Computed values

Q: What does LAK on r2SCAN geometries give for an O atom (bonded to 2 In and 1 Zn; 2.87 Å from the defect) at an O vacancy holding one H (charge +1; as H on metal; the missing O was bonded to 2 In and 1 Ga; nearest metals In at 2.0 Å, In at 2.2 Å, Ga at 2.9 Å, Ga at 3.1 Å and Zn at 3.2 Å) in low-density a-InGaZnO4 model with ρ = 5.53 g·cm⁻³ (remark: such values missed their lab check; a learned potential made the glass)?
A: The ¹⁷O quadrupole coupling C_Q (eQV_zz/h) is 5.33 MHz.

Q: What does LAK on r2SCAN geometries give for an O atom (bonded to 2 In and 2 Ga; 3.01 Å from the defect) at an O vacancy (charge +2; the missing O was bonded to 1 In and 2 Ga; nearest metals Ga at 1.8 Å, Ga at 2.2 Å, In at 2.7 Å, Ga at 3.5 Å and Ga at 3.5 Å) in a-InGaO (In:Ga = 1:2) (remark: such values missed their lab check; a learned potential made the glass; includes a lasting rearrangement of the glass)?
A: The ¹⁷O quadrupole coupling C_Q (eQV_zz/h) is -3.38 MHz.

Q: What does LAK on r2SCAN geometries give for an O atom (neighbours Zn at 1.98 Å (which has 5 O), In at 2.02 Å (5 O), In at 2.15 Å (6 O); 3.02 Å from the defect) at an O vacancy (charge 0; the missing O was bonded to 2 In and 1 Ga; nearest metals Ga at 1.6 Å, In at 1.9 Å, In at 2.6 Å, Zn at 2.7 Å and Zn at 2.9 Å) in In-Ga-Zn oxide (amorphous, 2:1:1 metal atomic ratio) (remark: such values missed their lab check; a learned potential made the glass; the sign means little, as η is near 1)?
A: The ¹⁷O quadrupole coupling C_Q (eQV_zz/h) is -5.51 MHz and the η_Q is 0.91.

Task: estimate the DFT (r2SCAN) result for an O atom (bonded to 4 In; 3.33 Å from the defect) at an O vacancy (charge 0; the missing O was bonded to 2 In and 1 Ga; nearest metals In at 1.6 Å, In at 1.8 Å, Ga at 2.8 Å, In at 3.2 Å and In at 3.9 Å) in In-Ga-Zn oxide (amorphous, 4:1:1 metal atomic ratio) (remark: such values missed their lab check; a learned potential made the glass; includes a lasting rearrangement of the glass).
Answer: ¹⁷O quadrupole coupling C_Q (eQV_zz/h) 2.95 MHz and η_Q 0.50

Task: estimate the LAK on r2SCAN geometries result for an O atom (bonded to 2 In and 2 Zn; 3.16 Å from the defect) at interstitial H (charge -1; as a hydroxyl; nearest metals Zn at 2.3 Å, Zn at 2.5 Å, Zn at 2.6 Å, In at 2.7 Å and Zn at 3.0 Å) in a-InZnO (In:Zn = 1:3) (remark: such values missed their lab check; a learned potential made the glass; it may ionize in a larger cell; metals trap two of the electrons, and in HSE06 such forms are almost never as stable as charge +1).
Answer: ¹⁷O quadrupole coupling C_Q (eQV_zz/h) 1.40 MHz

Q: What does HSE06 on r2SCAN geometries give for an O atom (bonded to 4 In; 3.23 Å from the defect) at interstitial H (charge -1; as H on metal; nearest metals In at 1.7 Å, In at 2.0 Å, In at 3.0 Å, In at 3.1 Å and In at 3.1 Å) in In2O3 in the amorphous phase (remark: such values missed their lab check; a learned potential made the glass; usually not the lowest form at this charge; includes a lasting rearrangement of the glass)?
A: The ¹⁷O quadrupole coupling C_Q (eQV_zz/h) is 2.04 MHz.

Q: What does HSE06 on r2SCAN geometries give for an O atom (bonded to 2 In and 1 Zn at 1.93 to 2.12 Å) in In-Ga-Zn oxide (amorphous, 4:2:3 metal atomic ratio) (no defects, quench #4) (remark: such values missed their lab check; a learned potential made the glass; the sign means little, as η is near 1)?
A: The ¹⁷O quadrupole coupling C_Q (eQV_zz/h) is 3.50 MHz.

Q: What does HSE06 on r2SCAN geometries give for an O atom (neighbours Ga at 1.80 Å (which has 4 O), Ga at 1.90 Å (5 O), In at 2.04 Å (5 O); 3.96 Å from the defect) at interstitial H (charge -1; as H on metal; nearest metals Ga at 1.7 Å, In at 1.7 Å, Ga at 2.6 Å, In at 2.9 Å and In at 3.4 Å) in a-InGaO (In:Ga = 3:1) (remark: such values missed their lab check; a learned potential made the glass; usually not the lowest form at this charge; includes a lasting rearrangement of the glass)?
A: The ¹⁷O quadrupole coupling C_Q (eQV_zz/h) is 5.41 MHz and the η_Q is 0.52.

Q: What does r2SCAN with semicore states give for an O atom (bonded to 1 Ga and 2 Zn at 1.79 to 1.89 Å) in amorphous Ga-Zn oxide (Ga:Zn = 2:1) (defect-free, quenched sample 1) (remark: such values missed their lab check; a learned potential made the glass)?
A: The ¹⁷O quadrupole coupling C_Q (eQV_zz/h) is 5.01 MHz.

Q: What does HSE06 on r2SCAN geometries give for an O atom (bonded to 1 In and 2 Ga at 1.83 to 2.26 Å) in amorphous In-Ga-Zn oxide (In:Ga:Zn = 1:1:2) (defect-free, quenched sample 2) (remark: such values missed their lab check; a learned potential made the glass)?
A: The ¹⁷O quadrupole coupling C_Q (eQV_zz/h) is 5.76 MHz.

Q: What does LAK on r2SCAN geometries give for an O atom (bonded to 1 In and 3 Zn; 3.96 Å from the defect) at an O vacancy holding one H (charge +1; as H on metal; the missing O was bonded to 4 Zn; nearest metals Zn at 1.8 Å, Zn at 1.8 Å, Zn at 2.4 Å, Zn at 2.9 Å and Zn at 3.1 Å) in amorphous In-Zn oxide (In:Zn = 1:5) (remark: such values missed their lab check; a learned potential made the glass)?
A: The ¹⁷O quadrupole coupling C_Q (eQV_zz/h) is 2.77 MHz.

Q: What does HSE06 on r2SCAN geometries give for an O atom (bonded to 2 In, 1 Ga and 1 Zn; 3.32 Å from the defect) at an O vacancy (charge +2; the missing O was bonded to 1 In, 1 Ga and 1 Zn; nearest metals In at 2.8 Å, Zn at 2.9 Å, Ga at 3.1 Å, In at 3.3 Å and Ga at 3.5 Å) in In-Ga-Zn oxide (amorphous, 2:3:1 metal atomic ratio) (remark: such values missed their lab check; a learned potential made the glass; includes a lasting rearrangement of the glass)?
A: The ¹⁷O quadrupole coupling C_Q (eQV_zz/h) is -2.82 MHz.